DFT results

1. bare α-quartz SiO2(0001), closed by siloxane bridges, C atom (bonded to H, O and 2 C) of intact adsorbed AlMe2(OiPr), coverage 0.70 per nm²: HSE06 ΔSCF on r2SCAN+rVV10 geometries (remark: not checked against measurements) chemical shift of the C 1s binding energy against C with H, O and 2 C neighbours in a free dimethylaluminium isopropoxide (DMAI) molecule 0.38 eV